Simulation summary

| crystal | case | method | remark | ⁷⁵As A-tensor principal value closest to zero [MHz] | intermediate-magnitude principal value of the ⁷⁵As hyperfine tensor [MHz] | largest-magnitude principal value of the ⁷⁵As hyperfine tensor [MHz] |
|---|---|---|---|---|---|---|
| gallium monoarsenide | gallium-on-arsenic antisite defect complexed with a nitrogen atom occupying an arsenic lattice site (GaAs–NAs), charge 0, spin 1, about Cs symmetry, nucleus: As with 4 Ga at 2.44 to 2.56 Å, 3.81 Å from the atom with the most spin, mean of 2 alike | hybrid DFT (HSE06) | the ground state is unsure; the isotropic part lacks core polarization; in a test radical the isotropic part was over 25% off the all-electron value | 19.3 | 20.2 | 39.0 |